We ran r²SCAN+rVV10 with PBEsol's Born charges and ε∞ on rutile TiO2 with 1 Ba for Ti and 2 interstitial H in 16 formula units (lowest arrangement found, stress-free, space group P1, the ideal rutile cell's axes a ≤ b, single domain at 0 K and fixed strain) (remark: this method missed its lab check; the rutile cell is partly reconstructed; the rutile cell can't hold a distortion that may lower it; the cell is polar, so this may be a frozen ferroelectric's response; undoped rutile TiO2 comes out much too soft) and found that its Tr(ε_static)/3 is 105, its static relative permittivity along the a axis is 103, its b-axis static dielectric constant is 100 and its static permittivity εc is 112.

We ran DFT-r2SCAN on Ge-substituted Pca2₁ Hf₀.₅Zr₀.₅O₂, 6.25% of cation sites ((111)-oriented film at +1% biaxial strain, single Hf₁₅Zr₁₅Ge₂O₆₄ special quasirandom structure) (remark: not checked against measurements) and found that its ⟨ε^S⟩, static relative permittivity is 26.8, its through-thickness static dielectric constant at fixed strain is 26.9, its ⟨ε∞⟩ is 4.81, its static dielectric constant for E ∥ a (long axis), clamped cell is 20.1, its static dielectric tensor component ε22 at constant strain is 30.1 and its clamped static relative permittivity along the polar axis c is 30.2.

When LaAlO₃ perovskite ((001) epilayer, biaxial strain 0%, SG P1̄, pseudocubic a ≤ b, single domain, T = 0 K, const. strain) is calculated with DFT-PBEsol (remark: not checked against measurements; its symmetry isn't settled), the Tr(ε_static)/3 is 26.9, the static out-of-plane permittivity is 27.0, the static relative permittivity along the a axis is 26.8, the b-axis static dielectric constant is 26.9 and the static permittivity εc is 27.0.

When P21/c Hf₀.₅Zr₀.₅O₂ with 3.12% of the cations replaced by Ca, charge-balanced by O vacancies at 1.56% site concentration (0 GPa, Zr₁₆Hf₁₅CaO₆₃ quasirandom supercell, single configuration) is calculated with r²SCAN+rVV10, the ⟨ε^S⟩, static relative permittivity is 18.3, the lowest principal clamped static permittivity ε^S is 15.2, the intermediate principal static dielectric constant (strain-clamped) is 19.2 and the highest principal static relative permittivity at constant strain is 20.5.

We ran DFT-r2SCAN on tetragonal (P42/nmc) HfO2 with Sr on 3.12% of the cation sites and compensating vacancies on 1.56% of the O sites (clamped to the polar phase's (111) plane at +2% biaxial strain, in its own lowest orientation, one quasi-random Hf31SrO63 cell) (remark: the same calculation in r2SCAN+rVV10 missed its lab check; the tetragonal cell is distorted, and is tetragonal only on average) and found that its ⟨ε^S⟩, static relative permittivity is 32.8, its out-of-plane static dielectric constant (constant strain, fourfold axis ~55° from the surface normal) is 31.8, its lowest principal clamped static permittivity ε^S is 19.5, its intermediate principal static dielectric constant (strain-clamped) is 30.5 and its highest principal static relative permittivity at constant strain is 48.4.

When t-ZrO₂:Sr (P42/nmc) with 6.25% Sr on the cation sublattice and 3.12% charge-compensating V_O on the O sublattice (Zr₃₀Sr₂O₆₂ SQS supercell, one configuration, matched to the polar phase's (001) plane at -2% biaxial strain, own lowest-energy orientation) is calculated with r²SCAN+rVV10 (remark: this method missed its lab check), the ⟨ε^S⟩, static relative permittivity is 38.7, the zero-frequency out-of-plane permittivity, strain-clamped, with in-plane fourfold axis is 52.1, the lowest principal clamped static permittivity ε^S is 22.6, the intermediate principal static dielectric constant (strain-clamped) is 35.8 and the highest principal static relative permittivity at constant strain is 57.6.

We ran DFT-r2SCAN on t-HfO₂:Sm (P42/nmc) with 6.25% Sm on the cation sublattice and 1.56% charge-compensating V_O on the O sublattice (0 GPa, Hf₃₀Sm₂O₆₃ quasirandom supercell, single configuration) (remark: the same calculation in r2SCAN+rVV10 missed its lab check; the tetragonal cell is distorted, and is tetragonal only on average) and found that its ⟨ε^S⟩, static relative permittivity is 35.4, its lowest principal clamped static permittivity ε^S is 23.9, its intermediate principal static dielectric constant (strain-clamped) is 37.1 and its highest principal static relative permittivity at constant strain is 45.2.

We ran DFT-PBEsol on a NaCl-type MgO–BeO superlattice with (110) orientation (4 and 2 cation planes in turn, stress-free, space group P21, pseudocubic axes a ≤ b, single domain at 0 K and fixed strain) (remark: not checked against measurements; r2SCAN+rVV10 misses the rise in permittivity seen in real (Be,Mg)O films) and found that its Tr(ε_static)/3 is 10.7, its zero-frequency relative permittivity along the layer normal is 8.68, its static relative permittivity along the a axis is 11.8, its b-axis static dielectric constant is 7.86 and its static permittivity εc is 12.4.

When tetragonal (P42/nmc) HfO2 with Ti on 12.5% of the cation sites (clamped to the polar phase's (001) plane at +2% biaxial strain, in its own lowest orientation, one quasi-random Hf28Ti4O64 cell) is calculated with DFT-PBEsol (remark: the same calculation in r2SCAN+rVV10 missed its lab check; the tetragonal cell is distorted, and is tetragonal only on average), the ⟨ε^S⟩, static relative permittivity is 31.8, the zero-frequency out-of-plane permittivity, strain-clamped, with in-plane fourfold axis is 33.5, the lowest principal clamped static permittivity ε^S is 18.8, the intermediate principal static dielectric constant (strain-clamped) is 33.4 and the highest principal static relative permittivity at constant strain is 43.1.

We ran DFT-r2SCAN on P21/c ZrO₂ with 6.25% of the cations replaced by Y, charge-balanced by O vacancies at 1.56% site concentration (Zr₃₀Y₂O₆₃ SQS supercell, one configuration, matched to the polar phase's (111) plane at +3% biaxial strain, own lowest-energy orientation) (remark: not checked against measurements) and found that its ⟨ε^S⟩, static relative permittivity is 21.3, its out-of-plane static permittivity at fixed strain, long axis about 55° and twofold axis about 55° from the film normal, with the normal inside the obtuse monoclinic angle is 21.3, its ⟨ε∞⟩ is 4.87, its lowest principal clamped static permittivity ε^S is 17.8, its intermediate principal static dielectric constant (strain-clamped) is 22.3 and its highest principal static relative permittivity at constant strain is 23.9.

We ran DFT-PBEsol on tetragonal (P42/nmc) HfO2 with Y on 6.25% of the cation sites and compensating vacancies on 1.56% of the O sites (clamped to the polar phase's (111) plane at 0% biaxial strain, in its own lowest orientation, one quasi-random Hf30Y2O63 cell) (remark: the same calculation in r2SCAN+rVV10 missed its lab check; the tetragonal cell is distorted, and is tetragonal only on average) and found that its ⟨ε^S⟩, static relative permittivity is 47.9, its out-of-plane static dielectric constant (constant strain, fourfold axis ~55° from the surface normal) is 40.7, its lowest principal clamped static permittivity ε^S is 20.5, its intermediate principal static dielectric constant (strain-clamped) is 45.3 and its highest principal static relative permittivity at constant strain is 78.0.

When m-phase Hf₀.₅Zr₀.₅O₂ (P21/c), Si dopant at 3.12% of cation sites, non-charge-compensated O vacancies at 3.12% of O sites (0 GPa, Zr₁₆Hf₁₅SiO₆₂ quasirandom supercell, single configuration) is calculated with DFT-PBEsol (remark: not checked against measurements), the ⟨ε^S⟩, static relative permittivity is 20.5, the ⟨ε∞⟩ is 5.68, the lowest principal clamped static permittivity ε^S is 15.7, the intermediate principal static dielectric constant (strain-clamped) is 21.6 and the highest principal static relative permittivity at constant strain is 24.2.